DFT results

| crystal | symmetry | system | method | result | experimental value |
|---|---|---|---|---|---|
| rhombohedral MnLa$_2$LiO$_6$ | R$\bar{3}$ | - | r²SCAN+U | crystal density 6.33 g/cm3; E$_{hull}$ (compound itself excluded from the hull) 52 meV/atom; electronic density of states at the Fermi level N(E$_F$) 0.51 per eV per atom | - |
| tetragonal Ag$_2$CuHf | P4/nmm | - | r2SCAN | volume 17.0 Å^3/atom | - |
| cubic AlPtHfLi | F$\bar{4}$3m | (111) surface | r2SCAN | E$_{surf}$ 1.46 J m⁻² | - |
| LiSr2LaBe2(CO3)6 | C2 | - | r2SCAN | ΔE$_f$ -2.24 eV per atom | - |
| hexagonal Ga$_3$Ti$_{13}$B$_{20}$ | P$\bar{6}$m2 | - | r2SCAN | ΔE$_f$ -1.01 eV per atom | - |
| BaCa2MnPHF4 | R3m | - | r2SCAN | largest atomic magnetic moment 3.84 μ_B; volume magnetization μ$_{0M}$ 0.00 T; lowest energy among non-FM spin configurations, referenced to FM -163.5 meV per magnetic atom | - |
| hexagonal BiTlLi$_2$ | P6$_3$/mmc | - | r²SCAN+rVV10 | volume 22.6 Å^3/atom | - |
| monoclinic AlMn$_5$Ti$_3$ | C2/m | - | r2SCAN | shear modulus 88 GPa; E-modulus 180 GPa | - |
| Cs5Ni2Fe3O10 | I-42d | transition: Néel | HSE06 fit to orders, Monte Carlo | Néel point from a fit to magnetic orders with the HSE06 hybrid functional 791 K | - |
| orthorhombic Cr$_3$BC | Cmcm | (130) surface | r2SCAN | vacuum work function 4.98 eV | - |
| orthorhombic Al$_3$Mn$_4$Hf$_2$C$_3$ | Cmcm | - | r2SCAN | magnetization M 0.00 μB/atom | - |
| inverse spinel Fe$_2$CoO$_4$ | Imma | - | r²SCAN+U | ΔE$_f$ -1.60 eV per atom | Fe2CoO4 (cubic, Fd-3m): formation enthalpy -1088.7 kJ/mol (298 K) |
| orthorhombic VFeCuO$_5$ | Pnnm | - | HSE06 | calculated minimum direct energy gap 3.36 eV | - |
| cubic BeRbSb | P2$_1$3 | - | r2SCAN | magnetization M 0.00 μB/atom | - |
| monoclinic NbSe | C2/m | - | r²SCAN+rVV10 | crystal density 7.43 g/cm3; E$_{hull}$ (compound itself excluded from the hull) 38 meV/atom; E$_{coh}$ 5.61 eV per atom; electronic density of states at the Fermi level N(E$_F$) 0.46 per eV per atom | - |
| monoclinic HfPb$_5$O$_8$ | P2/m | - | r²SCAN+rVV10 | bulk elastic modulus 45 GPa | - |
| orthorhombic ZnCu$_6$O$_4$ | I222 | - | r²SCAN+U+rVV10 | magnetization M 0.00 μB/atom | - |
| AlGe3N5 | P63/mmc | - | r2SCAN | magnetization M 0.00 μB/atom | - |
| tetragonal YbLi$_2$GeS$_4$ | I$\bar{4}$2m | - | r²SCAN+rVV10 | shear modulus 26 GPa; E-modulus 66 GPa | - |
| trigonal MnNaK$_2$H$_6$ | P$\bar{3}$m1 | - | r2SCAN | crystal density 1.66 g/cm3; E$_{hull}$ (compound itself excluded from the hull) 16 meV/atom; E$_{coh}$ 2.22 eV per atom | - |
| C2CeCsO6 | C2/c, monoclinic | - | HSE06 | calculated bandgap energy 4.48 eV | - |
| tetragonal AlTlTe$_2$ | I$\bar{4}$2d | (112) surface | r2SCAN | E$_{surf}$ 0.29 J m⁻² | - |
| tetragonal CoMnSi$_3$ | P$\bar{4}$c2 | - | r2SCAN | crystal density 5.55 g/cm3; E$_{hull}$ (compound itself excluded from the hull) 129 meV/atom; E$_{coh}$ 4.64 eV per atom | - |
| rhombohedral Co$_6$Ni$_3$S$_8$ | R3m | - | r²SCAN+rVV10 | volume 13.8 Å^3/atom | - |